We ran optPBE-vdW on zirconium incorporated on the titanium sublattice (Zr_Ti) in MgTiF6 (magnesium hexafluorotitanate) (space group No. 148) (1 in 4) (remark: doubtful: it includes the strain energy of another functional's geometry) and found that its substitutional energy is -1.7 eV.
When a (11-20) slab of ordered Cd0.75Hg0.25S0.5Se0.5 (space group No. 160) (4.2 Å film) is calculated with PBEsol, the ionization potential is 5.7 eV.
We ran PBEsol on a (11-20) slab of PtAg2Cu4 (space group No. 160) (6.8 Å film) and found that its surface formation energy is 1.6 J m⁻².
We ran optB86b-vdW on Na substituting for Si in Zr2Si (space group I4/mcm) (1 in 8) (remark: doubtful: it includes the strain energy of another functional's geometry) and found that its substitutional energy is 5.1 eV.
When a neutral scandium vacancy (V_Sc) (13-fold site) in Sc8Te (space group No. 189) (27-atom cell, Te-rich) is calculated with HSE06 (remark: doubtful: it includes the strain energy of another functional's geometry), the formation energy E_f is 2.2 eV.
When ScHfAg (space group No. 62) is calculated with HSE03, the calculated band gap Eg is 0.0 eV.
We ran HLE17 on a thin film exposing the (0001) face of Ti6Al2O (about 9 Å thick (on the ordered crystal's own axes), with Hf for the outermost Ti) and found that its work function is 4.6 eV.
When SrCu2Si2 (space group No. 139) is calculated with mBEEF, the density of states N(E) averaged over approximately EF ± 0.4 eV is 0.323 states/eV per atom.
When Na2PbMnCl6 (space group No. 146) is calculated with SOGGA, the largest single-site spin moment (m_max) is 4.398 μ_B.
When a neutral sulfur antisite on the silver site (S_Ag) in Ag2Ti2HfS6 (space group No. 162) (33-atom cell, from the pure elements) is calculated with PBEsol, the formation energy E_f is 1.1 eV.
When Fe substituting for Mn in LaMnF5 (space group C2/c) (1 in 4) is calculated with HSE06 (remark: not the ground state), the lattice parameter a is 9.485 angstrom, the length of lattice vector b is 6.975 angstrom, the unit-cell edge length c is 8.048 angstrom, the average distance from the impurity site to the 6 nearest atoms is 2.094 angstrom and the change in average atomic volume is -0.693 %.
We ran optB88-vdW on the (001) surface of SrRhAs (space group P213) (6.5 Å film) (remark: doubtful: it includes the strain energy of another functional's geometry) and found that its surface formation energy is 1.1 J m⁻².